(Al₂O₃)₀.₆₈₁(HfO₂)₀.₂₇₆(Ta₂O₅)₀.₀₄₃ glass / r2SCAN+rVV10 (remark: a learned potential made the glass; this method failed its lab check; its conductivities tend to be low) / thermal conductivity at 300 K from Allen-Feldman theory: 1.15 W/m·K / thermal diffusivity at 300 K: 0.452 mm²/s
(MgO)₀.₅₇₉(Al₂O₃)₀.₂₂₄(B₂O₃)₀.₀₉₂(SiO₂)₀.₁₀₅ glass / r2SCAN+rVV10 (remark: a learned potential made the glass; this method failed its lab check; its conductivities tend to be low) / thermal conductivity at 300 K from Allen-Feldman theory: 1.25 W/m·K / thermal diffusivity at 300 K: 0.514 mm²/s
Ge₁₅As₁₆Te₆₉ glass (at.%) / r2SCAN+rVV10 (remark: a learned potential made the glass; this method failed its lab check; its conductivities tend to be low) / thermal conductivity at 300 K from Allen-Feldman theory: 0.128 W/m·K / thermal diffusivity at 300 K: 0.109 mm²/s
amorphous Al76La16Ti8 oxide / r2SCAN+rVV10 (remark: a learned potential made the glass; this method failed its lab check; its conductivities tend to be low) / thermal conductivity at 300 K from Allen-Feldman theory: 1.14 W/m·K / thermal diffusivity at 300 K: 0.481 mm²/s
(TiO₂)₀.₅₉(PbO)₀.₄₁ glass / r2SCAN+rVV10 (remark: a learned potential made the glass; this method failed its lab check; its conductivities tend to be low) / thermal conductivity at 300 K from Allen-Feldman theory: 0.665 W/m·K / thermal diffusivity at 300 K: 0.298 mm²/s
(HfO₂)₀.₉₀₇(Lu₂O₃)₀.₀₉₃ glass / r2SCAN+rVV10 (remark: a learned potential made the glass; this method failed its lab check; its conductivities tend to be low) / thermal conductivity at 300 K from Allen-Feldman theory: 0.807 W/m·K / thermal diffusivity at 300 K: 0.321 mm²/s
Ge₁₀Te₁₀Se₈₀ glass (at.%) / r2SCAN+rVV10 (remark: a learned potential made the glass; this method failed its lab check; its conductivities tend to be low) / thermal conductivity at 300 K from Allen-Feldman theory: 0.128 W/m·K / thermal diffusivity at 300 K: 0.103 mm²/s
B₅₄N₄₆ glass (at.%, 2.716 g/cc) / r2SCAN+rVV10 (remark: a learned potential made the glass; this method failed its lab check; its conductivities tend to be low) / thermal conductivity at 300 K from Allen-Feldman theory: 1.88 W/m·K / thermal diffusivity at 300 K: 0.813 mm²/s
(Al₂O₃)₀.₂₀₅(TiO₂)₀.₁₅₇(TeO₂)₀.₆₃₉ glass / r2SCAN+rVV10 (remark: a learned potential made the glass; this method failed its lab check; its conductivities tend to be low) / thermal conductivity at 300 K from Allen-Feldman theory: 0.649 W/m·K / thermal diffusivity at 300 K: 0.302 mm²/s
Hf₀.₇La₀.₂₃Y₀.₀₇O₀.₈₆₈N₀.₆₅₅ glass / r2SCAN+rVV10 (remark: a learned potential made the glass; this method failed its lab check; its conductivities tend to be low) / thermal conductivity at 300 K from Allen-Feldman theory: 0.743 W/m·K / thermal diffusivity at 300 K: 0.330 mm²/s
(SnO₂)₀.₈₂₁(HfO₂)₀.₁₅₄(In₂O₃)₀.₀₂₆ glass / r2SCAN+rVV10 (remark: a learned potential made the glass; this method failed its lab check; its conductivities tend to be low) / thermal conductivity at 300 K from Allen-Feldman theory: 0.823 W/m·K / thermal diffusivity at 300 K: 0.334 mm²/s
amorphous Sn73Ga21Zr6 oxide / r2SCAN+rVV10 (remark: a learned potential made the glass; this method failed its lab check; its conductivities tend to be low) / thermal conductivity at 300 K from Allen-Feldman theory: 0.874 W/m·K / thermal diffusivity at 300 K: 0.347 mm²/s
(SnO₂)₀.₇₃₄(In₂O₃)₀.₂₆₆ glass / r2SCAN+rVV10 (remark: a learned potential made the glass; this method failed its lab check; its conductivities tend to be low) / thermal conductivity at 300 K from Allen-Feldman theory: 0.782 W/m·K / thermal diffusivity at 300 K: 0.322 mm²/s
(ZrO₂)₀.₆₆₇(Ta₂O₅)₀.₁₈₇(Nb₂O₅)₀.₁₄₇ glass / r2SCAN+rVV10 (remark: a learned potential made the glass; this method failed its lab check; its conductivities tend to be low) / thermal conductivity at 300 K from Allen-Feldman theory: 0.849 W/m·K / thermal diffusivity at 300 K: 0.359 mm²/s
melt-quenched amorphous Al29.7Mg11.2Ca7.8O27.2N24.1 / r2SCAN+rVV10 (remark: a learned potential made the glass; this method failed its lab check; its conductivities tend to be low) / thermal conductivity at 300 K from Allen-Feldman theory: 1.30 W/m·K / thermal diffusivity at 300 K: 0.554 mm²/s
(SiO₂)₀.₈₅₁(ZrO₂)₀.₁₂₃(La₂O₃)₀.₀₂₆ glass / r2SCAN+rVV10 (remark: a learned potential made the glass; this method failed its lab check; its conductivities tend to be low) / thermal conductivity at 300 K from Allen-Feldman theory: 0.790 W/m·K / thermal diffusivity at 300 K: 0.453 mm²/s